First-principles data

When a Zr_i center in ZrSi (Cmcm) (lowest-energy non-dumbbell interstitial found, in an open site) is calculated with PBEsol + dilute-defect thermodynamics with r2SCAN vibrations (remark: not checked against measurements), the log10 ceq (per lattice site) at 400 °C, stoichiometric composition is -62.2, the log10 ceq (per lattice site) at 400 °C, Si-rich by 0.2 at.% is -71.0 and the log10 ceq (per lattice site) at 400 °C, Zr-rich by 0.2 at.% is -46.9.